the reaction SiCl3I* → SiCl3* + I* on Ru/Si-terminated CsCl-type RuSi(110); harmonic transition-state theory on r2SCAN+rVV10//rev-vdW-DF2 (remark: the same calculation in rev-vdW-DF2 missed its lab check on barriers); log10 of the forward rate constant in s⁻¹ (200 °C): 9.0; log10 of the forward rate constant in s⁻¹ (300 °C): 9.6; log10 of the forward rate constant in s⁻¹ (400 °C): 10.1; log10 of the backward rate constant in s⁻¹ (300 °C, per site at unit coverages): -5.8; log10 of the reaction probability per collision from the gas (300 °C): -0.4
Al at the Σ11 STGB (boundary plane (113), tilt axis [1-10]) in fcc Cu, substituting for Cu, 4.72 solute atoms per nm²; r2SCAN + Landauer transport (remark: this method missed its lab check on pure metals' clean boundaries; may not be converged); specific resistance added to the clean boundary's: 0.1 fΩ m²; specific resistance: 0.165 fΩ m²; mean electron reflection probability: 15.8 %; Landauer conductance per area: 0.9551 ×10¹⁵ S/m²
interstitial O in amorphous In-Ga-Zn oxide (In:Ga:Zn = 1:4:1), at a site where it rests at charge 0 as a peroxide ion, with O bonded to Ga at 1.95 Å, Ga at 2.09 Å, and O bonded to Ga at 1.92 Å, Ga at 1.96 Å; HSE (remark: a learned potential made the glass; not checked against measurements, and a related check on crystals missed; the RPA puts such levels lower in energy; one site in one model); transition level below conduction band (0/-2): 1.50 eV
gas-phase reaction V(NtBu)(OEt)3 → V(NtBu)(OEt)2 + OEt; PBE0-D3(BJ); V-O distance to the leaving ligand in the reactant: 1.767 Å; total Wiberg-Mayer bond order to the leaving ligand: 0.91; relaxed force constant of the bond that breaks: 377 N/m; Bader charge on the leaving ligand in the reactant: -0.53 e; electronic dissociation energy to unrelaxed fragments: 390 kJ/mol
germanium vacancy (V_Ge) near the interface of SiO₂ with (001)-oriented Si₀.₇₅Ge₀.₂₅ biaxially strained to match silicon, 2.1 Å into the Si0.75Ge0.25 from interface 1, at a site bonded to 1 Ge + 3 Si, Fermi level at the VBM of Si0.75Ge0.25, against Ge; HISS (remark: one site in one model; not checked against measurements); formation energy (charge +1): 2.27 eV; formation energy (charge -2): 4.41 eV
Si(100)-(2×1), with one OH and one H on each dimer, and every OH on the same side of the row versus methylated amorphous SiO2 (a model of SiOCH), with 2.8 Si-CH3 and 1.4 OH per nm², initial uptake of bis(ethylcyclopentadienyl)ruthenium after the inhibitor (dimethylamino)trimethylsilane (100 Pa; a layer with a one-molecule gap in each cell wherever it stays, which leaves SiOCH with none), precursor at 10 Pa; transition-state theory on rev-vdW-DF2//r2SCAN+rVV10 (no better than guessing on published processes) (remark: this method missed its lab check on sticking probabilities; first steps on ideal surfaces, not a film's selectivity; one patch of a glass that a learned potential made; the slab may have a lower form; this approach missed its lab check on selectivity; uptake on SiOCH may be too high); log10 of the uptake rate on hydroxylated Si over that on SiOCH (250 °C): -15.3; log10 of the uptake rate on hydroxylated Si over that on SiOCH (350 °C): -13.8
Si at the coincidence interface of Mo(110) with O-terminated α-quartz SiO2(0001), one solute atom per 1.19 nm², matched at 17:6 surface cells, rotated by 4.7°, SiO2 strained by -0.9% and -4.3%; r²SCAN (remark: not checked against measurements; an idealized interface, with no sites tried inside the SiO2; the partner has distorted); segregation energy from a substitutional site in bulk Mo (negative if bound) (most stable site): -0.63 eV
CH₃CH(CH₃)NCCH₃* dissociation to CH₃CH(CH₃)NCCH₂* + H* on the NiAl(110) surface exposing both Al and Ni; rev-vdW-DF2 (remark: this method missed its lab check); activation barrier from the adsorbed reactant: 1.08 eV
HfSiO4 (I41/amd), vacancy of O, charge +1, spin 1/2, about Cs symmetry, nucleus: Hf with 8 O at 2.09 to 2.27 Å, 3.65 Å from the atom with the most spin; HSE (remark: this charge is never the stable one); net spin on the atom (in its Voronoi cell): 0.009 electrons; net s spin on the atom (in its PAW sphere): 0.001 electrons; net p spin on the atom (in its PAW sphere): 0.001 electrons; net d spin on the atom (in its PAW sphere): 0.007 electrons
SiIN(C(CH₃)(NCH₃))(CH₃)_ads → SiN(C(CH₃)(NCH₃))(CH₃)_ads + I_ads on IrSi(011) (Si termination, b < a < c); harmonic transition-state theory on r2SCAN+rVV10//rev-vdW-DF2 (remark: the same calculation in rev-vdW-DF2 missed its lab check on barriers); log10 of the forward rate constant in s⁻¹ (200 °C): 7.3; log10 of the forward rate constant in s⁻¹ (300 °C): 8.3; log10 of the forward rate constant in s⁻¹ (400 °C): 9.1; log10 of the backward rate constant in s⁻¹ (300 °C, per site at unit coverages): 7.4
surface reaction N(CH₃)₃* + O* ⟶ CH₃N(CH₂)CH₃* + OH* on the W(110) slab; harmonic transition-state theory on RPBE//rev-vdW-DF2; log10 of the forward rate constant in s⁻¹ (200 °C, per site at unit coverages): -3.0; log10 of the forward rate constant in s⁻¹ (300 °C, per site at unit coverages): -0.3; log10 of the forward rate constant in s⁻¹ (400 °C, per site at unit coverages): 1.6; log10 of the backward rate constant in s⁻¹ (300 °C, per site at unit coverages): 5.1
monoclinic HfO₂, point defect Hfᵢ, charge -1, spin 1/2, about C1 symmetry, nucleus: O with 4 Hf at 2.10 to 2.26 Å, 3.26 Å from the atom with the most spin; DD-PBE0 on HSE06 geometries; isotropic ¹⁷O hyperfine coupling a: -19.9 MHz; axial ¹⁷O hyperfine coupling b (A∥ = a + 2b): -4.58 MHz; quadrupole coupling eQVzz/h of ¹⁷O: -1.05 MHz; net spin on the atom (in its Voronoi cell): 0.064 electrons
polar orthorhombic Hf₀.₅Zr₀.₅O₂ whose cation sites are 3.12% Gd and 3.12% Ga, with 1.56% of the O sites vacant to compensate, stress-free, one quasi-random Hf15Zr15GdGaO63 cell, uniform polarization reversal with the polar and spacer layers swapping roles; r²SCAN (remark: the same calculation in r2SCAN+rVV10 missed its lab check; real films switch at far lower fields); intrinsic coercive field from the path's steepest slope (forward): 9.4 MV/cm; intrinsic coercive field from the path's steepest slope (backward): 8.3 MV/cm
reaction Rh(CH2CHCHCH2)(Cp)* + O* → Rh(Cp)* + CH2CHCHCH2O* on Rh(111); harmonic transition-state theory on rev-vdW-DF2 (remark: this method missed its lab check on barriers; DFT didn't follow the whole path); log10 of the forward rate constant in s⁻¹ (200 °C, per site at unit coverages): -9.6; log10 of the forward rate constant in s⁻¹ (300 °C, per site at unit coverages): -5.8; log10 of the forward rate constant in s⁻¹ (400 °C, per site at unit coverages): -3.1; log10 of the backward rate constant in s⁻¹ (300 °C, per site at unit coverages): -4.9
gas-phase reaction SbH2(SiH3) → SbH2 + SiH3; r2SCAN-D4//PBE0-D3(BJ); bond dissociation enthalpy at 298 K: 228.3 kJ/mol
bixbyite In₂O₃ (No. 206), nearest-neighbor Fᵢ–Hᵢ pair, charge +1, spin 1/2, about C1 symmetry, nucleus: H with 1 O at 0.98 Å, part of the defect, 7.44 Å from the atom with the most spin; DD-PBE0 on HSE06 geometries (remark: the defect's images may have set the spin's place); isotropic ¹H hyperfine coupling a: -0.04 MHz; axial ¹H hyperfine coupling b (A∥ = a + 2b): 0.39 MHz; net spin on the atom (in its Voronoi cell): 0.000 electrons